Computed values

Ti$_2$NbSi$_2$ (P4/mbm), substitutional Zr impurity at the Ti site, 1-in-12 replacement
functional: r2SCAN
unit cell dimension a: 6.716 Å
cell length c: 3.450 Å
average bond length at the dopant site (6 nearest neighbors): 2.696 Å
change in cell volume per atom: 1.427 %